Relaxed structures from a DFT study of these cases:
- the reaction Ni(CH3COO)* + CH3COOH(g) → Ni(CH3COO)2* + 0.5 H2(g) at the added Ni atom (originally bonded to 3 Ni) on Ni(111) with an adatom
- the reaction Ni(CH3COO)2* → Ni(CH3COO)2(g) at the added Ni atom (originally bonded to 3 Ni) on Ni(111) with an adatom
- the reaction Ni* + 2 CH3COOH(g) → Ni(CH3COO)2(g) + H2(g) at the added Ni atom (originally bonded to 3 Ni) on Ni(111) with an adatom
- the etch reaction Ni(s) + 2 CH3COOH(g) → Ni(CH3COO)2(g) + H2(g) of bulk Ni (Fm-3m)
- the added Ni atom (originally bonded to 3 Ni) carrying 1 CH3COO on Ni(111) with an adatom
- the added Ni atom (originally bonded to 3 Ni) carrying 2 CH3COO on Ni(111) with an adatom

They can include metastable forms and reference structures, such as a clean host or a free molecule. Learned potentials proposed many of the starting structures, and made any amorphous part.

A slab (C4H6Ni76O4, net moment 57.8 μB), relaxed in r2SCAN+rVV10 with the first 25 atoms held:
90
Lattice="12.2514 0 0 6.1257 10.61 0 0 0 25" pbc="T T F"
Ni 1.225 0.707 6
Ni 3.675 0.707 6
Ni 6.126 0.707 6
Ni 8.576 0.707 6
Ni 11.026 0.707 6
Ni 2.45 2.829 6
Ni 4.901 2.829 6
Ni 7.351 2.829 6
Ni 9.801 2.829 6
Ni 12.251 2.829 6
Ni 3.675 4.951 6
Ni 6.126 4.951 6
Ni 8.576 4.951 6
Ni 11.026 4.951 6
Ni 13.477 4.951 6
Ni 4.901 7.073 6
Ni 7.351 7.073 6
Ni 9.801 7.073 6
Ni 12.251 7.073 6
Ni 14.702 7.073 6
Ni 6.126 9.195 6
Ni 8.576 9.195 6
Ni 11.026 9.195 6
Ni 13.477 9.195 6
Ni 15.927 9.195 6
Ni 11.037 3.53 7.947
Ni 2.457 1.415 7.967
Ni 4.906 1.417 7.984
Ni 7.365 1.427 7.999
Ni 9.782 1.429 8.009
Ni 12.254 1.413 7.976
Ni 3.68 3.54 7.976
Ni 6.133 3.542 7.977
Ni 8.564 3.511 7.984
Ni 13.479 3.54 7.972
Ni 7.342 5.649 7.97
Ni 4.897 5.658 7.971
Ni 9.807 5.669 7.973
Ni 12.22 5.672 8.017
Ni 14.693 5.659 7.983
Ni 6.128 7.777 7.976
Ni 8.597 7.798 7.99
Ni 11.013 7.77 8.011
Ni 13.471 7.78 7.981
Ni 15.926 7.779 7.97
Ni 7.356 9.902 7.97
Ni 9.802 9.883 8
Ni 12.252 9.903 7.983
Ni 14.701 9.905 7.975
Ni 17.152 9.905 7.979
Ni 9.837 4.188 9.844
Ni 2.439 0.024 9.948
Ni 4.911 0.025 9.945
Ni 11.058 2.111 9.942
Ni 12.268 4.22 9.947
Ni 8.498 6.39 9.901
Ni 7.329 8.5 9.943
Ni 12.273 8.49 9.949
Ni 1.236 2.121 9.959
Ni 3.673 2.13 9.955
Ni 6.115 2.142 9.952
Ni 2.455 4.245 9.956
Ni 4.906 4.25 9.953
Ni 7.369 4.27 9.99
Ni 6.103 6.37 9.962
Ni 13.478 6.364 9.958
Ni 15.921 6.367 9.956
Ni 14.706 8.482 9.955
Ni 17.145 8.484 9.96
Ni 6.126 10.609 9.951
Ni 13.477 10.598 9.952
Ni 15.936 10.59 9.95
Ni 8.577 2.132 10.137
Ni 10.982 6.339 10.12
Ni 9.802 8.507 10.084
Ni 9.028 5.007 11.735
O 9.944 8.478 12.043
O 8.444 1.881 12.055
O 10.597 6.334 12.127
C 10.226 7.44 12.682
C 8.413 2.605 13.088
O 8.621 3.855 13.145
C 10.146 7.446 14.177
H 7.124 1.424 14.295
C 8.101 1.903 14.381
H 8.834 1.111 14.542
H 9.556 6.592 14.515
H 9.715 8.375 14.537
H 11.151 7.319 14.583
H 8.107 2.596 15.217

A slab (C4H6Ni76O4, net moment 57.4 μB), relaxed in r2SCAN+rVV10 with the first 25 atoms held:
90
Lattice="12.2514 0 0 6.1257 10.61 0 0 0 25" pbc="T T F"
Ni 1.225 0.707 6
Ni 3.675 0.707 6
Ni 6.126 0.707 6
Ni 8.576 0.707 6
Ni 11.026 0.707 6
Ni 2.45 2.829 6
Ni 4.901 2.829 6
Ni 7.351 2.829 6
Ni 9.801 2.829 6
Ni 12.251 2.829 6
Ni 3.675 4.951 6
Ni 6.126 4.951 6
Ni 8.576 4.951 6
Ni 11.026 4.951 6
Ni 13.477 4.951 6
Ni 4.901 7.073 6
Ni 7.351 7.073 6
Ni 9.801 7.073 6
Ni 12.251 7.073 6
Ni 14.702 7.073 6
Ni 6.126 9.195 6
Ni 8.576 9.195 6
Ni 11.026 9.195 6
Ni 13.477 9.195 6
Ni 15.927 9.195 6
Ni 2.455 1.412 7.965
Ni 4.905 1.414 7.971
Ni 7.356 1.415 7.974
Ni 9.808 1.413 7.974
Ni 12.255 1.413 7.972
Ni 3.7 3.538 7.991
Ni 6.114 3.539 7.995
Ni 8.594 3.538 7.991
Ni 11.008 3.543 7.997
Ni 13.48 3.532 7.975
Ni 4.918 5.647 8.002
Ni 7.341 5.659 7.968
Ni 9.816 5.656 8.002
Ni 12.24 5.662 7.986
Ni 14.707 5.651 7.973
Ni 6.132 7.753 8.008
Ni 8.583 7.775 7.971
Ni 11.03 7.757 8.005
Ni 13.479 7.776 7.972
Ni 15.933 7.776 7.977
Ni 7.355 9.896 7.971
Ni 9.805 9.897 7.976
Ni 12.254 9.9 7.974
Ni 14.708 9.901 7.97
Ni 17.16 9.897 7.978
Ni 3.673 2.09 9.943
Ni 6.138 2.094 9.943
Ni 7.366 4.205 9.9
Ni 12.282 4.216 9.932
Ni 14.692 4.233 9.939
Ni 8.574 6.392 9.901
Ni 13.504 6.367 9.94
Ni 15.914 6.381 9.932
Ni 9.801 8.5 9.946
Ni 12.274 8.503 9.947
Ni 1.236 2.106 9.951
Ni 8.586 2.086 9.954
Ni 11.041 2.099 9.951
Ni 4.902 8.491 9.954
Ni 7.366 8.508 9.953
Ni 14.709 8.491 9.954
Ni 6.135 10.603 9.955
Ni 8.581 10.607 9.958
Ni 11.035 10.601 9.951
Ni 13.489 10.598 9.959
Ni 15.936 10.599 9.957
Ni 4.895 4.225 10.072
Ni 9.803 4.233 10.078
Ni 6.148 6.358 10.075
Ni 11.055 6.365 10.074
Ni 7.971 5.295 11.874
O 4.703 4.437 12.025
O 11.219 6.178 12.032
O 9.697 4.53 12.16
O 6.251 6.059 12.173
C 5.332 5.287 12.68
C 10.586 5.328 12.682
C 10.899 5.121 14.131
C 4.998 5.519 14.12
H 11.585 4.272 14.201
H 4.606 6.533 14.219
H 4.262 4.799 14.465
H 11.386 6 14.547
H 10.001 4.863 14.689
H 5.903 5.465 14.726

A slab (C4H6Ni76O4, net moment 57.7 μB), relaxed in r2SCAN+rVV10 with the first 25 atoms held:
90
Lattice="12.2514 0 0 6.1257 10.61 0 0 0 25" pbc="T T F"
Ni 1.225 0.707 6
Ni 3.675 0.707 6
Ni 6.126 0.707 6
Ni 8.576 0.707 6
Ni 11.026 0.707 6
Ni 2.45 2.829 6
Ni 4.901 2.829 6
Ni 7.351 2.829 6
Ni 9.801 2.829 6
Ni 12.251 2.829 6
Ni 3.675 4.951 6
Ni 6.126 4.951 6
Ni 8.576 4.951 6
Ni 11.026 4.951 6
Ni 13.477 4.951 6
Ni 4.901 7.073 6
Ni 7.351 7.073 6
Ni 9.801 7.073 6
Ni 12.251 7.073 6
Ni 14.702 7.073 6
Ni 6.126 9.195 6
Ni 8.576 9.195 6
Ni 11.026 9.195 6
Ni 13.477 9.195 6
Ni 15.927 9.195 6
Ni 2.448 1.413 7.965
Ni 4.901 1.414 7.981
Ni 7.367 1.434 7.996
Ni 9.791 1.427 7.986
Ni 12.249 1.414 7.978
Ni 3.675 3.538 7.981
Ni 6.125 3.536 7.963
Ni 8.577 3.522 7.999
Ni 11.023 3.538 7.963
Ni 13.474 3.537 7.975
Ni 4.925 5.663 7.996
Ni 7.339 5.667 7.999
Ni 9.797 5.656 7.981
Ni 12.246 5.658 7.973
Ni 14.705 5.658 7.982
Ni 6.131 7.765 7.986
Ni 8.576 7.778 7.963
Ni 11.023 7.777 7.973
Ni 13.475 7.78 7.976
Ni 15.933 7.781 7.979
Ni 7.35 9.901 7.978
Ni 9.8 9.9 7.975
Ni 12.253 9.906 7.982
Ni 14.705 9.908 7.98
Ni 17.147 9.9 8.002
Ni 6.1 2.12 9.945
Ni 11.054 2.135 9.934
Ni 4.886 4.222 9.945
Ni 7.323 4.228 9.92
Ni 12.25 4.248 9.948
Ni 15.903 6.357 9.943
Ni 7.376 8.506 9.934
Ni 9.804 8.486 9.948
Ni 14.692 8.483 9.948
Ni 13.457 10.594 9.943
Ni 0.011 0.006 9.957
Ni 2.454 0.007 9.956
Ni 1.233 2.122 9.956
Ni 3.664 2.115 9.959
Ni 14.693 4.24 9.958
Ni 9.819 4.263 9.953
Ni 8.601 6.373 9.952
Ni 11.033 6.37 9.969
Ni 13.47 6.365 9.959
Ni 12.247 8.483 9.959
Ni 17.151 8.493 9.974
Ni 11.019 10.605 9.958
Ni 15.931 10.607 9.974
Ni 8.579 2.136 10.092
Ni 6.139 6.361 10.091
Ni 8.367 4.836 11.819
O 8.876 1.585 11.912
O 5.803 6.895 11.91
C 9.027 2.263 12.981
C 6.459 6.684 12.982
O 8.822 3.494 13.107
O 7.425 5.894 13.109
H 10.56 1.233 14.013
H 6.196 8.531 13.987
C 9.512 1.495 14.178
C 6.018 7.472 14.183
H 8.955 0.564 14.272
H 4.945 7.346 14.327
H 9.428 2.092 15.082
H 6.562 7.165 15.071

A slab (C4H6Ni76O4, net moment 58.5 μB), relaxed in r2SCAN+rVV10 with the first 25 atoms held:
90
Lattice="12.2514 0 0 6.1257 10.61 0 0 0 25" pbc="T T F"
Ni 1.225 0.707 6
Ni 3.675 0.707 6
Ni 6.126 0.707 6
Ni 8.576 0.707 6
Ni 11.026 0.707 6
Ni 2.45 2.829 6
Ni 4.901 2.829 6
Ni 7.351 2.829 6
Ni 9.801 2.829 6
Ni 12.251 2.829 6
Ni 3.675 4.951 6
Ni 6.126 4.951 6
Ni 8.576 4.951 6
Ni 11.026 4.951 6
Ni 13.477 4.951 6
Ni 4.901 7.073 6
Ni 7.351 7.073 6
Ni 9.801 7.073 6
Ni 12.251 7.073 6
Ni 14.702 7.073 6
Ni 6.126 9.195 6
Ni 8.576 9.195 6
Ni 11.026 9.195 6
Ni 13.477 9.195 6
Ni 15.927 9.195 6
Ni 2.451 1.387 8.011
Ni 4.904 1.411 7.977
Ni 7.373 1.426 8.015
Ni 9.79 1.422 7.991
Ni 12.251 1.418 7.98
Ni 3.672 3.527 7.968
Ni 6.122 3.536 7.972
Ni 8.584 3.547 7.984
Ni 13.478 3.532 7.98
Ni 11.016 3.554 7.99
Ni 9.809 5.641 7.994
Ni 4.894 5.655 7.969
Ni 7.342 5.662 7.958
Ni 12.258 5.66 7.966
Ni 14.701 5.654 7.976
Ni 6.127 7.784 7.971
Ni 8.59 7.783 7.971
Ni 11.008 7.785 8.009
Ni 13.474 7.781 7.976
Ni 15.924 7.779 7.973
Ni 7.362 9.913 7.979
Ni 9.805 9.888 7.985
Ni 12.256 9.903 7.976
Ni 14.703 9.904 7.972
Ni 17.152 9.905 7.978
Ni 4.945 0.017 9.929
Ni 11.067 2.109 9.931
Ni 7.293 4.265 9.919
Ni 6.097 6.365 9.948
Ni 8.519 6.363 9.895
Ni 7.301 8.471 9.92
Ni 1.234 2.122 9.966
Ni 3.683 2.131 9.953
Ni 6.116 2.129 9.957
Ni 8.577 2.139 10.036
Ni 2.458 4.241 9.958
Ni 4.883 4.243 9.957
Ni 12.282 4.249 9.956
Ni 11.085 6.365 9.954
Ni 13.491 6.366 9.952
Ni 15.922 6.366 9.956
Ni 12.28 8.488 9.96
Ni 14.708 8.49 9.958
Ni 17.138 8.487 9.957
Ni 8.582 10.601 10.032
Ni 13.491 10.608 9.967
Ni 15.931 10.598 9.954
Ni 18.366 10.608 9.953
Ni 9.805 4.286 10.078
Ni 9.814 8.448 10.073
O 9.275 3.257 11.669
O 9.182 9.429 11.657
Ni 9.667 6.348 11.841
C 8.989 3.758 12.822
C 8.906 8.921 12.809
O 9.204 4.951 13.121
O 9.158 7.736 13.111
H 7.207 9.993 13.442
H 7.316 2.664 13.482
H 2.6 0.188 13.802
H 8.849 1.868 13.798
C 8.347 2.835 13.806
C 8.232 9.827 13.789
H 8.345 3.271 14.801
H 8.212 9.381 14.778
